Simulation summary

When the reaction AlBr3* → AlBr2* + Br* on Mo(111) is calculated with harmonic transition-state theory on r²SCAN+rVV10//rev-vdW-DF2 (remark: the same calculation in rev-vdW-DF2 missed its lab check on barriers), the log10 of the forward rate constant in s⁻¹ at 200 °C is 10.2, the log10 of the forward rate constant in s⁻¹ at 300 °C is 10.6, the log10 of the forward rate constant in s⁻¹ at 400 °C is 10.9, the log10 of the reverse reaction rate per site in s⁻¹ at unit coverages and 300 °C is 6.2 and the reactive sticking coefficient at 300 °C (log10) is 0.0. When the reaction Ru(tmm)(CO)3* → Ru(CH2C(CH)CH2)(CO)3* + H* on Ru(0001) (tmm: trimethylenemethane) is calculated with harmonic transition-state theory on r²SCAN+rVV10//rev-vdW-DF2 (remark: the same calculation in rev-vdW-DF2 missed its lab check on barriers), the log10 of the forward rate constant in s⁻¹ at 200 °C is 9.9, the log10 of the forward rate constant in s⁻¹ at 300 °C is 10.4, the log10 of the forward rate constant in s⁻¹ at 400 °C is 10.8 and the reactive sticking coefficient at 300 °C (log10) is 0.0.